crystal & case & theory & remark & BDE(0 K) [eV] \\
\hline
gas-phase dissociation SiF2(OEt) → SiF2 + OEt & - & r2SCAN-D4//ωB97X-D3(BJ) & not checked against measurements; a structure keeps a stray imaginary mode & 2.96 \\
the gas-phase dissociation MoO2Cl(OtBu) → MoOCl(OtBu) + O & - & ωB97M-V//ωB97X-D3(BJ) & not checked against measurements & 6.07 \\
reaction C2F3I(g) → C2F3(g) + I(g) & parent molecule: trifluoroiodoethylene & CCSD(T)//ωB97X-D3(BJ) & not checked against measurements & 2.86 \\
the gas-phase dissociation CH2BrI → CH2I + Br & - & B2GP-PLYP-D3(BJ)//ωB97X-D3(BJ) & not checked against measurements & 2.69 \\
gas-phase dissociation Se(vinyl)Cl → Se(vinyl) + Cl & - & CCSD(T)//ωB97X-D3(BJ) & not checked against measurements & 2.51 \\
gas-phase dissociation BMe2F → BMe2 + F & - & r2SCAN-D4//ωB97X-D3(BJ) & not checked against measurements & 7.12 \\
gas-phase dissociation BMe3(OH2) → BMe3 + H2O & - & r2SCAN-D4//ωB97X-D3(BJ) & not checked against measurements & 0.06 \\
reaction CFClBrI(g) → CFBrI(g) + Cl(g) & - & r2SCAN-D4//ωB97X-D3(BJ) & not checked against measurements & 2.98 \\
gas-phase dissociation Si2 → Si + Si & parent molecule: disilicon & PBE0-D3(BJ)//ωB97X-D3(BJ) & not checked against measurements & 3.34 \\
reaction NbF3(g) → NbF2(g) + F(g) & - & CCSD(T)//ωB97X-D3(BJ) & not checked against measurements; a ground state's spin is unsure & 5.66 \\
gas-phase dissociation HiPr-fmd → CH3CHNHCHNCH(CH3)2 + CH3 & parent molecule: N,N'-diisopropylformamidine & B2GP-PLYP-D3(BJ)//ωB97X-D3(BJ) & not checked against measurements & 3.38 \\
the gas-phase dissociation Ti(NH2) → Ti + NH2 & - & r2SCAN-D4//ωB97X-D3(BJ) & not checked against measurements; a ground state's spin is unsure & 3.99 \\
gas-phase dissociation SiMe(NHMe) → Si(NHMe) + CH3 & - & PBE0-D3(BJ)//ωB97X-D3(BJ) & not checked against measurements & 3.02 \\
gas-phase dissociation SnH3(tBu) → SnH2(tBu) + H & - & PBE0-D3(BJ)//ωB97X-D3(BJ) & not checked against measurements & 3.08 \\
the gas-phase dissociation BCl(NH2)2 → BCl(NH2) + NH2 & - & ωB97M-V//ωB97X-D3(BJ) & not checked against measurements & 5.59 \\
reaction CFClI(g) → CClI(g) + F(g) & - & B2GP-PLYP-D3(BJ)//ωB97X-D3(BJ) & not checked against measurements & 4.27 \\
reaction COS(g) → CS(g) + O(g) & - & PBE0-D3(BJ)//ωB97X-D3(BJ) & not checked against measurements & 7.21 \\
gas-phase dissociation HNMe2 → NHMe + CH3 & parent molecule: dimethylamine & B2GP-PLYP-D3(BJ)//ωB97X-D3(BJ) & not checked against measurements & 3.34 \\
reaction AlH(NiPr2)(g) → Al(NiPr2)(g) + H(g) & - & B2GP-PLYP-D3(BJ)//ωB97X-D3(BJ) & not checked against measurements & 1.72 \\
reaction SiHBrI(g) → SiHBr(g) + I(g) & - & PBE0-D3(BJ)//ωB97X-D3(BJ) & not checked against measurements & 2.14 \\
reaction OsO2Cl2(g) → OsO2Cl(g) + Cl(g) & - & B2GP-PLYP-D3(BJ)//ωB97X-D3(BJ) & not checked against measurements & 2.57 \\
gas-phase dissociation SeH(OMe) → SeH + OCH3 & - & PBE0-D3(BJ)//ωB97X-D3(BJ) & not checked against measurements & 2.01 \\
gas-phase dissociation ZnMe(NSi2H6) → Zn(NSi2H6) + CH3 & - & ωB97M-V//ωB97X-D3(BJ) & not checked against measurements & 3.28 \\
gas-phase dissociation InCl(OtBu) → InCl + OtBu & - & r2SCAN-D4//ωB97X-D3(BJ) & not checked against measurements & 1.24 \\